Computed values

Mg2 Ni9 Zr1 (space group #166) by r2SCAN → (ρλ)_max (worst transport axis) 15.4 ×10⁻¹⁶ Ω m², current spin polarization 20 %
PrIG (Pr₃Fe₅O₁₂) by r2SCAN → TC (4f magnetic moments excluded) 594 K, mean-field transition temperature TMF without 4f moments 936 K, θCW without 4f moments -1030 K, magnon bandwidth W 145 meV, spin stiffness D 898 meV Å², exchange stiffness coefficient 7.0 pJ/m
Ca8 Sb5 Te1 (space group #82) by r²SCAN+rVV10 → bulk modulus B 43 GPa
F3 K1 O2 W1 (space group #74) by r2SCAN → a-axis hole effective mass 1.3 mₑ
La4B4Cl5 (space group C2/m) by r2SCAN → real part of the dielectric function at 633 nm 7.1, imaginary dielectric function ε2(633 nm) 2.6
La1 Os2 Si2 Yb1 (space group #99) by r2SCAN → real part of the dielectric function at 633 nm 5.6, imaginary dielectric function ε2(633 nm) 14
Ba1 Bi1 F1 Mg1 (space group #129) by r²SCAN+rVV10 → shear modulus of elasticity 25.5 GPa, elastic modulus (E) 63.5 GPa, Poisson's ratio σ 0.25, mass density 6.12 g/cm^3, bulk modulus 40.6 GPa, universal elastic anisotropy (AU) 0.80
Ba2CrWO6 (space group I4/mmm) by r²SCAN+U → density of states effective mass for electrons 1.6 mₑ, effective density of states for electrons at T = 300 K 5e+19 cm⁻³, energy separation to the next conduction band of the same spin 0.27 eV, effective mass of holes 1.1 mₑ, hole density-of-states effective mass 3.0 mₑ, hole effective density of states (Nv) at 300 K 1.3e+20 cm⁻³